Computed values

When an In atom (with a share of the trapped electrons; neighbours O at 2.16, 2.19, 2.19, 2.25 and 2.55 Å; nearest metal Zn at 2.63 Å; 2.0 Å from the defect) at an O vacancy (charge 0; the missing O was bonded to 1 In, 1 Ga and 2 Zn; nearest metals Zn at 1.8 Å, Ga at 1.9 Å, In at 2.0 Å, Zn at 2.5 Å and Zn at 3.7 Å) in a-InGaZnO<sub>4</sub> obtained at a quenching rate of 270 K ps⁻¹ is calculated with HSE06 on r²SCAN geometries (remark: such values missed their lab check, which had only other elements; a learned potential made the glass), the quadrupole coupling C_Q of ¹¹⁵In is -197 MHz and the field-gradient asymmetry η is 0.86.

We ran HSE06 on r²SCAN geometries on an In atom (bonded to 5 O at 2.06 to 2.20 Å) in In<sub>2</sub>O<sub>3</sub> in the amorphous phase (quenched, defect-free, sample ID 4) (remark: such values missed their lab check, which had only other elements; a learned potential made the glass) and found that its quadrupole coupling C_Q of ¹¹⁵In is -72 MHz.

We ran r2SCAN on an In atom (bonded to 5 O at 2.05 to 2.27 Å) in amorphous indium gallium zinc oxide with an atomic ratio of In:Ga:Zn = 10:1:1 (quenched, defect-free, sample ID 1) (remark: such values missed their lab check, which had only other elements; a learned potential made the glass; the sign means little, as η is near 1) and found that its quadrupole coupling C_Q of ¹¹⁵In is -181 MHz and its field-gradient asymmetry η is 0.95.

When an In atom (bonded to 5 O; 3.64 Å from the defect) at an O vacancy holding one H (charge -1; as H on metal; the missing O was bonded to 3 In; nearest metals In at 1.4 Å, In at 2.1 Å, In at 2.3 Å, Zn at 2.9 Å and Zn at 3.3 Å) in amorphous In-Ga-Zn oxide (In:Ga:Zn = 4:2:3) is calculated with LAK on r²SCAN geometries (remark: such values missed their lab check, which had only other elements; a learned potential made the glass; it may ionize in a larger cell; metals trap two of the electrons, and in HSE06 such forms are almost never as stable as charge +1), the quadrupole coupling C_Q of ¹¹⁵In is -162 MHz.